## orthorhombic PdS2 (Pbca)
r²SCAN+SOC results
remark: The undoped crystal's own electrons and holes change the coefficient by 10 μV/K or more up to 10¹⁹ per cm³ at 300 K, up to 10²⁰ at 600 K and up to 10²⁰ at 900 K, and the second set's often at heavier doping and lower temperature too. Those values, of which some even have their sign reversed, hang on the gap, and on giving electrons and holes the same relaxation time. r2SCAN usually makes a gap too narrow. HSE06 gives these bands a gap of 0.86 eV
undoped Seebeck coefficient with scattering by density of states (300 K): 68 μV/K
undoped Seebeck coefficient with scattering by density of states (600 K): 89 μV/K
undoped Seebeck coefficient with scattering by density of states (900 K): 95 μV/K